r2SCAN meta-GGA gives a freestanding [100]-oriented nanowire, 1.01 nm in diameter, of CTa (Fm$\bar{3}$m, #225) (wire stoichiometry Ta$_{16}$C$_{16}$, 32 atoms in the 1D unit cell) a mean change in bond length on relaxing from the ideal cut of -1.0 % and a largest distance between nuclei across the wire of 9.4 Å. r2SCAN meta-GGA gives a freestanding [110]-oriented nanowire, 1.84 nm in diameter, of NTi (Fm$\bar{3}$m, #225) (wire stoichiometry Ti$_{42}$N$_{42}$, 84 atoms in the 1D unit cell) (remark: magnetic here, unlike the bulk, perhaps spuriously) a mean change in bond length on relaxing from the ideal cut of -0.9 % and a largest distance between nuclei across the wire of 17.8 Å. r2SCAN meta-GGA gives a freestanding [0001]-oriented nanowire, 1.22 nm in diameter, of Al$_3$Cu$_2$ (P$\bar{3}$m1, #164) (wire stoichiometry Al$_{24}$Cu$_{16}$, 40 atoms in the 1D unit cell) a mean change in bond length on relaxing from the ideal cut of -0.7 % and a largest distance between nuclei across the wire of 11.4 Å.